Within DFT-r2SCAN, Rb2HfIBr5 (I4mm) (+2.25% shear strain between [110] and [001]) (remark: without LO-TO splitting) is found to have a highest Γ-point phonon frequency of 200 cm⁻¹.
Within HISS+SOC, C15 TiCo2 (Fd-3m) (remark: without LO-TO splitting) is found to have a highest Γ-point phonon frequency of 395 cm⁻¹.